| Crystal | Case | Method | Remark | ΔBE(Zr 3d5/2) vs. the substrate peak [eV] | Initial-state component of the Zr 3d5/2 binding energy shift with respect to the substrate line [eV] | Final-state relaxation term in BE(Zr 3d5/2) − BE(substrate Zr 3d5/2) [eV] |
|---|---|---|---|---|---|---|
| bare monoclinic ZrO2(-111) | surface Zr atom (bonded to 7 O, and to Cl of the adsorbate; 1.4 Å below the adsorbate-free surface's top heavy atom) beside the adsorbed product of the step HfCl3* → HfCl2* + Cl* (earlier: HfCl4 dissociates at its bond to Cl), coverage 0.75 per nm² | r²SCAN ΔSCF on r²SCAN+rVV10 geometries | its lab check passed, but had no case like this; the product may have lower forms; less sure for a transition metal in a compound | -0.01 | -0.06 | 0.05 |